DFT results

| crystal | system | functional | remark | isotropic ¹⁷O hyperfine coupling [MHz] | principal ¹⁷O hyperfine value (smallest in size) [MHz] | principal ¹⁷O hyperfine value (middle in size) [MHz] | principal ¹⁷O hyperfine value (largest in size) [MHz] |
|---|---|---|---|---|---|---|---|
| amorphous InGaZnO4 of low density (5.24 g/cm³) | O atom (neighbours Ga at 1.86 Å (which has 3 O), Ga at 1.88 Å (4 O), In at 2.08 Å (5 O); 2.97 Å from the defect) at an O vacancy (charge +1; the missing O was bonded to 2 In and 1 Ga; nearest metals Ga at 1.8 Å, In at 2.3 Å, In at 2.4 Å, Ga at 3.2 Å and In at 3.4 Å) | r²SCAN | not checked against measurements; a learned potential made the glass; this form is never the stable one in HSE06 | -43.2 | -34.7 | -34.8 | -60.0 |